DFT results

Crystal; Case; Functional; Remark; Result
Ni(CH2CHCH2)Cp adsorbed on Ni/Si-terminated NiSi(111) precovered with 4.3 I per nm²; supercell area of 1.16 nm²; optB88-vdW//rev-vdW-DF2; the same calculation in rev-vdW-DF2 missed its lab check on clean surfaces; formation energy w.r.t. Ni(CH2CHCH2)(C5H5)(g) -1.03 eV
In on Al's site near the interface of Al2O3 on As-terminated In0.5Ga0.5As(001); 0.4 Å into the amorphous Al2O3 from interface 1, the upper As-terminated (001) face of In0.5Ga0.5As against Al2O3, at a site bonded to 4 O, Fermi level at the VBM of In0.5Ga0.5As, against tetragonal In and fcc Al; HISS; "one site in one model; includes a wider rearrangement of the stack; a hybrid's energy for a metal is a doubtful reference; not checked against measurements"; formation energy, charge state 0 3.71 eV
CH3O adsorbed on Ru(0001) precovered with 1.3 cod per nm²; 1.59 nm² cell, cod: 1,5-cyclooctadiene; RPBE//rev-vdW-DF2; the same calculation in rev-vdW-DF2 missed its lab check on clean surfaces; formation energy (gas-phase references: CH4, H2O, H2) 1.39 eV
fluorine incorporated in place of oxygen in an amorphous Ga-Zn-O network (Ga-to-Zn ratio of 1 to 1); O site, originally CN = 4 with r(O–Ga) = 1.85, 1.89 Å and r(O–Zn) = 2.12, 2.25 Å, E_C − E_F = 0, w.r.t. ½F2 and ½O2; HSE06 (relaxed in HSE06); "a learned potential made the glass; not checked against measurements; one site in one model"; "formation energy of the defect in the +1 charge state -0.04 eV; formation energy of the defect in the -1 charge state 0.35 eV"